First-principles data

crystal  case  method  remark  result
interstitial H in amorphous In-Ga-Zn oxide (In:Ga:Zn = 5:1:6)  mean over 3 sites with 2 In around the site, Fermi level at the conduction band minimum, against ½H2  DFT-HSE06  a learned potential made the glass; not checked against measurements  E_form at charge -1 (only hydride sites included at charge -1) 1.31 eV
CCHCCHCHCC on O-precovered Ru(0001) (7.9 O/nm²)  A = 1.02 nm²  optB88-vdW//rev-vdW-DF2  the same calculation in rev-vdW-DF2 missed its lab check on clean surfaces  E_f (vs. CH4(g), H2(g)) 9.74 eV; shift in adsorption energy vs. the clean surface (positive if weaker) 2.42 eV
Cl_O in amorphous In-Ga-Zn-O (In:Ga:Zn = 4:2:3)  relative to half a molecule each of Cl2 and O2, electron chemical potential at the CBM, O site originally bonded to In at 2.07, 2.10 and 2.17 Å  HISS  a learned potential made the glass; not checked against measurements; one site in one model  ΔEf (charge +1) 1.46 eV
SiClN(CH3)2 adsorbed on Si-terminated IrSi(011) (axes b < a < c)  -  RPBE//rev-vdW-DF2  the same calculation in rev-vdW-DF2 missed its lab check  formation energy w.r.t. CH4(g), NH3(g), SiH4(g), HCl(g) and H2(g) -0.10 eV
CH3C(CH3)NCH(ads) on NiSi(111) with Ni/Si termination  -  r²SCAN+rVV10//rev-vdW-DF2  the same calculation in rev-vdW-DF2 missed its lab check  ΔEf (vs. CH4(g), NH3(g), H2(g)) 3.22 eV
O vacancy near the interface of orthorhombic Hf0.5Zr0.5O2(100) on amorphous SiO2  3.0 Å into the orthorhombic Hf0.5Zr0.5O2 from interface 1, at a site bonded to 2 Hf + 2 Zr, Fermi level at the VBM of orthorhombic Hf0.5Zr0.5O2, against O2 molecules  HISS  one site in one model; a nearby site is lower; a lower state of another sort isn't counted; not checked against measurements  ΔEf, charge state +2 -2.91 eV
F dopant at the O site of amorphous Ga-Zn-O with cation ratio Ga:Zn = 1:1  EF at CBM, vs. ½F2 and ½O2, original O-site coordination: 1 Ga (1.91 Å) + 3 Zn (1.98, 2.00, 2.02 Å)  DFT-r2SCAN  a learned potential made the glass; not checked against measurements; one site in one model; in a larger cell the conduction band may take its electrons  ΔEf (charge -1) 0.95 eV
H_i point defect near the interface of a-HfO2 on a-InGaZnO4  5.8 Å into the amorphous InGaZnO4 from interface 1, bonded to 1 O at charge +1, bonded to 1 Ga + 1 In + 1 Zn at charge -1, Fermi level at the VBM of amorphous InGaZnO4, against H2 molecules  DFT-HSE06  one site in one model; not checked against measurements  ΔEf, charge state +1 -3.08 eV; ΔEf, charge state -1 3.75 eV